First-principles data

Within r²SCAN, RuNiBaAs2 (I-4m2) is found to have a formation energy per atom of -0.74 eV per atom.